Computed values

formula  system  method  remark  activation energy of the defect diffusion coefficient, charge +2, 100–400 °C [eV]  log D_0 (base 10, D_0 in cm²/s) from the Arrhenius relation D = D_0 exp(-E_a/kT), q = +2, 100 to 400 °C
an O vacancy in amorphous InGaZnO4  168-atom sample no. 8  HISS + transition-state theory with r2SCAN prefactors  a learned potential made the glass; not checked against measurements; corrected for the glass's own relaxation; a lower path may be missing  1.76  -0.8